- SrMgAg in No. 129: hybrid DFT (HSE06) (remark: doubtful: it includes the strain energy of another functional's geometry) E_f -0.2 eV atom⁻¹
- In4Ga4N7As in No. 6: PET-OMAD-S (machine-learned potential) E_f -0.1 eV atom⁻¹
- Cd2SnSeS3 in No. 1: hybrid DFT (HSE06) E_f -0.6 eV atom⁻¹
- CsAu2P in No. 63: DFT (r2SCAN) E_f -0.5 eV atom⁻¹
- La5As4Bi in No. 166: N12 (remark: doubtful: it includes the strain energy of another functional's geometry) E_f -1.3 eV atom⁻¹
- Sn2SiGeO8 in No. 119: BLYP E_f -1.7 eV atom⁻¹
- Ti4IrCo in No. 123: GAM (remark: doubtful: it includes the strain energy of another functional's geometry) E_f -0.4 eV atom⁻¹
- Fe4Pd5 in No. 139: hybrid DFT (HSE06) (remark: doubtful: it includes the strain energy of another functional's geometry) E_f -0.2 eV atom⁻¹
- Cu2Al2SeTe3 in No. 5: DFT (r2SCAN) E_f -0.5 eV atom⁻¹
- W2Mo3S4Se6 in No. 8, 2D sheet, 1-layer: r²SCAN+D3(BJ)-ATM (remark: doubtful: it includes the strain energy of another functional's geometry) E_f -0.8 eV atom⁻¹
- ordered Ta0.5Nb0.5Mo in No. 123: optB88-vdW (remark: doubtful: it includes the strain energy of another functional's geometry) E_f -0.2 eV atom⁻¹
- K2NaYCl6 in R-3: hybrid DFT (HSE06) E_f -2.2 eV atom⁻¹
- CdAlSbSe in No. 160: mBEEF (remark: doubtful: it includes the strain energy of another functional's geometry) E_f -0.5 eV atom⁻¹
- ScZr5Rh6 in No. 65: MACE-MPA-0 (machine-learned potential) E_f -0.8 eV atom⁻¹
- Cu4LaSb3O4S2Se2 in I4mm: SevenNet-l3i5+D3(BJ) (machine-learned potential) E_f -1.1 eV atom⁻¹
- Hf4TiSSe9 in Cm, sheet, 1 layer: optB88-vdW (remark: doubtful: it includes the strain energy of another functional's geometry) E_f -1.3 eV atom⁻¹
- Mn2Cr3AlSe8 in No. 166: DFT (PBEsol) E_f -0.5 eV atom⁻¹
- AgZnInSe3 in No. 8: r²SCAN+D3(BJ)-ATM (remark: doubtful: it includes the strain energy of another functional's geometry) E_f -0.6 eV atom⁻¹
- Ca2AgCu3P4 in P-4m2: hybrid DFT (HSE06) (remark: doubtful: it includes the strain energy of another functional's geometry) E_f -0.5 eV atom⁻¹
- MgSc3Au2 in No. 123: DFT (PBEsol) E_f -0.6 eV atom⁻¹
- Ta7Cr6 in No. 166: DFT (r2SCAN) E_f 0.1 eV atom⁻¹
- beta-Li3TaO4 in C2/c: MACE-MPA-0 (machine-learned potential) E_f -2.6 eV atom⁻¹
- RuIr2Cu2Al4 in No. 119: DFT (r2SCAN) E_f -0.1 eV atom⁻¹
- Y3Ru2Au in No. 123: rev-vdW-DF2 (remark: doubtful: it includes the strain energy of another functional's geometry) E_f -0.6 eV atom⁻¹
- In2TeSe in P63mc: r²SCAN+D3(BJ) E_f -0.5 eV atom⁻¹
- FePd2Pt2 in Cm: DFT (PBEsol) E_f -0.1 eV atom⁻¹
- ZnTa2O6 in C2: DFT (PBEsol) E_f -2.6 eV atom⁻¹
- Nb4Pd9Pt3 in No. 8: BEEF-vdW E_f -0.5 eV atom⁻¹
- TiRu2Si in Fm-3m: hybrid DFT (HSE06) (remark: doubtful: it includes the strain energy of another functional's geometry) E_f -1.2 eV atom⁻¹
- Cu6Ag4ZnCd in No. 38: rMS-RPBEl (remark: doubtful: it includes the strain energy of another functional's geometry) E_f 0.1 eV atom⁻¹
- ordered SiSe0.75S0.25 in No. 5: vdW-DF2 E_f -0.3 eV atom⁻¹
- TiMnSb in No. 62: BEEF-vdW (remark: doubtful: it includes the strain energy of another functional's geometry) E_f -0.2 eV atom⁻¹